DFT results

- SiO$_{2}$ (P2$_{1}$3): r2SCAN Bader partial charge averaged over Si sites 3.37 e, Bader partial charge averaged over O sites -1.69 e
- Ag4ZnGa5 (C2/m): r2SCAN average Bader volume per Ag atom 19.7 Å^3, average Bader volume per Zn atom 13.9 Å^3, average Bader volume per Ga atom 16.8 Å^3
- La$_{2}$Pd$_{2}$Al (Immm): r2SCAN heat of formation -0.8 eV atom⁻¹
- ZrPd6Zn (P4/mmm): r2SCAN average interband ε₂ between 800 and 2500 nm 24
- Y2Ni4GeSb3 (P-4m2): r2SCAN absorptive part of the interband relative permittivity at 0.5 eV 43, absorptive part of the interband relative permittivity at 0.75 eV 33, absorptive part of the interband relative permittivity at 1 eV 26, absorptive part of the interband relative permittivity at 1.25 eV 19, absorptive part of the interband relative permittivity at 1.5 eV 15, absorptive part of the interband relative permittivity at 2 eV 17
- Ba3TiTa4O15 (P4/mbm): r2SCAN conduction-band effective mass parallel to the ab plane 1.7 m_0, conduction-band effective mass along c 0.45 m_0
- Y2Au4Ga5 (Fmmm): r2SCAN unscreened intraband plasma energy 4.28 eV, lowest principal unscreened plasma frequency 3.82 eV, first (lowest) plasmon energy 12.47 eV, plasmonic FOM (−Re ε/Im ε) at 633 nm 0.35, solar absorptance α$_{s}$ (opaque) 36 %, visible light transmittance of a 10 nm film 18 %
- Mn$_{2}$Co$_{2}$Ni$_{2}$InGa (P$\bar{4}$m2): r2SCAN reflectivity (450 nm) 41 %, reflectivity (550 nm) 53 %, reflectivity (633 nm) 56 %, reflectivity (650 nm) 56 %
- Li2Ag3OsO6 (C2/m): r2SCAN volume 12 Å³/atom
- La2ZnS4 (Pnma): r2SCAN+rVV10 elastic tensor component C$_{11}$ 67.5 GPa, elastic tensor component C$_{12}$ 53.9 GPa, elastic tensor component C$_{13}$ 45.3 GPa, elastic tensor component C$_{22}$ 96.4 GPa, elastic tensor component C$_{23}$ 52.2 GPa, elastic tensor component C$_{33}$ 88.7 GPa
- Mg$_{3}$Au (P6$_{3}$/mmc): r2SCAN absorptive part of the interband relative permittivity at 0.5 eV 37, absorptive part of the interband relative permittivity at 0.75 eV 20, absorptive part of the interband relative permittivity at 1 eV 21, absorptive part of the interband relative permittivity at 1.25 eV 18, absorptive part of the interband relative permittivity at 1.5 eV 28, absorptive part of the interband relative permittivity at 2 eV 23
- Pd$_{2}$RhGe (Fmmm): r2SCAN unscreened intraband plasma energy 3.49 eV, lowest principal unscreened plasma frequency 3.21 eV, first (lowest) plasmon energy 23.15 eV, plasmonic FOM (−Re ε/Im ε) at 633 nm 0.06, solar absorptance α$_{s}$ (opaque) 39 %, visible light transmittance of a 10 nm film 17 %
- Ba$_{4}$LuRe$_{2}$O$_{12}$ (R$\bar{3}$m): r2SCAN occupation n_5d per Re atom 3.9, mean energy of the filled rhenium 5d states measured from the Fermi level -7.03 eV, occupation n_2p per O atom 4.9, mean energy of the filled oxygen 2p states measured from the Fermi level -4.63 eV
- Ca$_{2}$Mg$_{7}$ (R$\bar{3}$m): r2SCAN Bader partial charge averaged over Ca sites 1.30 e
- GaAl (C2/m): r2SCAN unscreened intraband plasma energy 13.02 eV, lowest principal unscreened plasma frequency 12.75 eV, first (lowest) plasmon energy 14.69 eV, plasmonic FOM (−Re ε/Im ε) at 633 nm 3.7, solar absorptance α$_{s}$ (opaque) 7 %, visible light transmittance of a 10 nm film 8 %
- C$_{4}$H$_{10}$BrNO (P2$_{1}$/c): r2SCAN+rVV10 shifted to the HSE06 gap static refractive index n(0) 1.65, high-frequency dielectric constant 2.71, RI at 589 nm 1.67, double refraction at long wavelengths 0.028, 589 nm birefringence 0.030, ν$_{d}$ 49